Computed values

polar orthorhombic Hf0.5Zr0.5O2 whose cation sites are 6.25% La and 6.25% Gd, with 3.12% of the O sites vacant to compensate, 0 GPa, Hf14Zr14La2Gd2O62 quasirandom supercell, single configuration by r2SCAN → one third of the trace of the static dielectric tensor at fixed strain 25.1, static k value along the long a-axis at fixed strain 21.8, εb at fixed strain (static) 25.8, static dielectric constant along the polar c axis at fixed strain 27.6
Gd-substituted CaTiO3 perovskite (2 Gd replacing Ca, 1 Ca vacancy, 8-f.u. cell), most stable configuration found, fully relaxed, Pm symmetry, pseudocubic a ≤ b ≤ c, clamped single-domain values at 0 K by r2SCAN+rVV10 with PBEsol's Born charges and ε∞ (remark: this method missed its lab check; the perovskite cell's tilts and polarity may come from its cation order; the cell is polar, so this may be a frozen ferroelectric's response; r2SCAN+rVV10 overestimates undoped CaTiO3's permittivity) → mean static relative permittivity 90.4, static relative permittivity along the a axis 103, static permittivity in the b direction 107, static relative permittivity along the c axis 60.5
polar orthorhombic (Pca21) ZrO2 with Y on 3.12% of the cation sites and Cl on 1.56% of the anion sites, stress-free, one quasi-random Zr31YO63Cl cell by LDA → one third of the trace of the static dielectric tensor at fixed strain 24.6, static k value along the long a-axis at fixed strain 21.4, εb at fixed strain (static) 26.7, static dielectric constant along the polar c axis at fixed strain 25.6
NaCl-type MgO–BeO superlattice with (001) orientation, 2 and 1 cation planes in turn, stress-free, space group Cm, pseudocubic axes a ≤ b, single domain at 0 K and fixed strain by r2SCAN+rVV10 with PBEsol's Born charges and ε∞ (remark: not checked against measurements; the rock-salt cell is probably only metastable; functionals give different forms of the rock-salt cell; functionals disagree over twofold along one direction; functionals disagree on how polar it is; r2SCAN+rVV10 misses the rise in permittivity seen in real (Be,Mg)O films) → mean static relative permittivity 8.38, out-of-plane static relative permittivity 8.84, static relative permittivity along the a axis 8.12, static permittivity in the b direction 8.12, static relative permittivity along the c axis 8.88